Ti3ZnIn2 (P4/mmm) | PET-MAD-S 1.6 (machine-learned potential) | K0: 96 GPa
PbMgSeTe (Pmn21) | PET-OMat-S (machine-learned potential) | K0: 23 GPa